First-principles data

We ran HSE on Al on the Ge site neighboring N on the O site in rutile germanium(IV) oxide (No. 136) (charge +1, spin 1/2, about C1 symmetry, nucleus: Ge with 6 O at 1.82 to 2.03 Å, 2.78 Å from the atom with the most spin) (remark: this charge is never the stable one; the isotropic part lacks core polarization) and found that its principal HFCC A(⁷³Ge), smallest in magnitude is -6.38 MHz, its intermediate-magnitude principal value of the ⁷³Ge hyperfine tensor is -6.53 MHz and its ⁷³Ge A-tensor eigenvalue of largest magnitude is -9.07 MHz.
When a substitutional In dopant neighboring a vacancy in diamond-cubic germanium (at the measured lattice, charge -2, spin 1/2, about C2h symmetry, nucleus: Ge with 3 Ge at 2.45 to 2.50 Å and 1 In at 2.86 Å, with the most spin, mean of 4 alike) is calculated with HSE (remark: probably depends on the cell's size; sensitive to the k-mesh; the isotropic part lacks core polarization), the principal HFCC A(⁷³Ge), smallest in magnitude is -51.7 MHz, the intermediate-magnitude principal value of the ⁷³Ge hyperfine tensor is -52.1 MHz and the ⁷³Ge A-tensor eigenvalue of largest magnitude is -68.0 MHz.
When Fe on the Si site in zinc-blende SiGe (an ordered alloy, charge -2, spin 2, about Td symmetry, nucleus: Ge with 3 Si at 2.38 to 2.39 Å and 1 Fe at 2.43 Å, 2.43 Å from the atom with the most spin, mean of 4 alike) is calculated with HSE (remark: the isotropic part lacks core polarization), the principal HFCC A(⁷³Ge), smallest in magnitude is -6.45 MHz, the intermediate-magnitude principal value of the ⁷³Ge hyperfine tensor is -6.45 MHz and the ⁷³Ge A-tensor eigenvalue of largest magnitude is -9.65 MHz.
We ran HSE on Ge on the Zr site neighboring La on the Zr site in monoclinic zirconium(IV) oxide (charge 0, spin 1/2, about C1 symmetry, nucleus: Ge with 6 O at 1.87 to 2.03 Å, part of the defect, 2.92 Å from the atom with the most spin) (remark: a lower, rearranged state exists; the isotropic part lacks core polarization) and found that its principal HFCC A(⁷³Ge), smallest in magnitude is 4.84 MHz, its intermediate-magnitude principal value of the ⁷³Ge hyperfine tensor is 4.99 MHz and its ⁷³Ge A-tensor eigenvalue of largest magnitude is 5.44 MHz.